compound, symmetry, theory, formation energy from the elements [eV atom⁻¹], experimental value
Rb₂TcNCl₅, "I4/mmm, tetragonal", r²SCAN+rVV10, -1.56, -
CaMn₄O₈, "Cm, monoclinic", r²SCAN, -2.28, -
NdSn₃Sb₅, "P3m1, trigonal", PBEsol, -0.24, -
CsFeF₆, "R3̄, rhombohedral", r²SCAN+U, -2.27, -
SnNb₂Te₄, "P2₁/c, monoclinic", r²SCAN+rVV10, -0.52, -
CuN₂I, "Pmma, orthorhombic", r²SCAN, -0.07, -
MnO(OH), "P2₁, monoclinic", r²SCAN+U+rVV10, -1.68, "MnO(OH) (monoclinic, P21/c): formation enthalpy -577 kJ/mol (298 K)"
Gd3Si2H4, Cmmm, r²SCAN, -0.76, -
BaFe2O4·H2O, Cm, r²SCAN+rVV10, -1.84, -
Zr₅Pb₂C₃, "R3̄m, rhombohedral", r²SCAN, -0.86, -
Tl4Ge3Br12, I4/mmm, HSEsol, -0.63, -
BaAg2SnS4, I222, HSE06, -0.90, -
LiFePdF6, R3, r²SCAN, -2.33, -
KMnHS, "Cc, monoclinic", r²SCAN+rVV10, -0.79, -
LiBO₂, "P2₁/c, monoclinic", r²SCAN, -2.55, formation enthalpy -1032.2 kJ/mol (298.15 K)
MnNi₄Be₂Bi, "P4/nmm, tetragonal", r²SCAN+rVV10, -0.26, -